Simulation summary

crystal, space group, system, theory, calculated lowest direct band-gap energy E_dir [eV], observed
indium gallium aluminum nitride In4GaAl3N8, Cm, -0.5% biaxial strain in the (001) plane, PBE, 0.717, -
Sn2Ge2SSe3, Pm, -, revPBE, 1.022, -
yttrium aluminum nitride YAlN2, P3m1, -, SCAN, 2.898, -
HfSi2O6, C222, at 12 GPa, HSE06@PBE, 6.623, -
H3TeCCl3, P21/c, -1% uniaxial strain along [010], HSE06@PBE, 4.142, -
tungsten molybdenum sulfide WMo3S8, Cm, +1% uniaxial strain along [010], HSE06@PBE, 1.879, -
SnGe3O8, Cmmm, -1.2% uniaxial strain along [010], PBEsol, 1.187, -
rutile SnO2, P42/mnm, +1% biaxial strain in the (001) plane, HSE06@PBE, 2.252, "unstrained SnO2 (rutile, P42/mnm): band gap 3.6 eV (direct, low temperature)"
scandium aluminum nitride Sc2AlN3, C2/m, -, mBJ, 1.462, -
hexagonal Li3P, -, +3% biaxial strain in the (0001) plane, PBE, 2.138, -
Ge3Si3N8, Pm, -, GLLB-SC, 5.278, -
Ge2BiSb3Te8, Pm, -2% biaxial strain in the (001) plane, rev-vdW-DF2, 0.204, -
cesium potassium platinum fluoride CsKPtF6, F-43m, +3% uniaxial strain along [111], PBE, 2.659, -
BiAsSe2Te, -, "atomically thin sheet, +1% biaxial strain in its plane", PBE, 1.104, -
Ge2N2O, Cmc21, +2% uniaxial strain along [010], PBEsol, 2.783, -
cadmium lead sulfide CdPb4S5, P-6m2, -, PBEsol, 1.190, -